Simulation summary

At the PBEsol+DMFT at 600 K, paramagnetic level, SrCrTeO₆ [C2] (double counting: following, kelvin: 600) shows a largest dynamically screened local magnetic moment along a single axis in the paramagnetic phase (DMFT) of 2.0 μB and a highest DMFT-calculated instantaneous local moment along the quantization axis of 2.33 μB. According to PBEsol+DMFT at 600 K, paramagnetic, Ni₂PdBr₆ [P3̄1m] (double counting: following, kelvin: 600) has a largest dynamically screened local magnetic moment along a single axis in the paramagnetic phase (DMFT) of 1.9 μB and a highest DMFT-calculated instantaneous local moment along the quantization axis of 1.90 μB. According to PBEsol+DMFT at 600 K, paramagnetic, Cs2VBr6 [I4/mmm] (double counting: following, kelvin: 600) has a largest dynamically screened local magnetic moment along a single axis in the paramagnetic phase (DMFT) of 1.1 μB. At the PBEsol+DMFT at 600 K, paramagnetic level, MnNbCl₆ [P312] (double counting: following, kelvin: 600) shows a largest dynamically screened local magnetic moment along a single axis in the paramagnetic phase (DMFT) of 4.8 μB and a highest DMFT-calculated instantaneous local moment along the quantization axis of 4.85 μB. According to PBEsol+DMFT at 600 K with a fixed double counting, paramagnetic, CaFe₂Se₄ [I422] (double counting: fixed, kelvin: 600) has a largest dynamically screened local magnetic moment along a single axis in the paramagnetic phase (DMFT) of 2.5 μB and a highest DMFT-calculated instantaneous local moment along the quantization axis of 2.80 μB. According to PBEsol+DMFT at 600 K, paramagnetic, CaMnCl4 [I41/a] (double counting: following, kelvin: 600) has a largest dynamically screened local magnetic moment along a single axis in the paramagnetic phase (DMFT) of 4.9 μB. At the PBEsol+DMFT at 600 K with a fixed double counting, paramagnetic level, FeMo2O4 [I41/amd] (double counting: fixed, kelvin: 600) shows a largest dynamically screened local magnetic moment along a single axis in the paramagnetic phase (DMFT) of 3.7 μB and a highest DMFT-calculated instantaneous local moment along the quantization axis of 3.78 μB. According to PBEsol+DMFT at 600 K, paramagnetic, NaFe₂F₆ [P312] (double counting: following, kelvin: 600) has a largest dynamically screened local magnetic moment along a single axis in the paramagnetic phase (DMFT) of 4.8 μB and a highest DMFT-calculated instantaneous local moment along the quantization axis of 4.86 μB.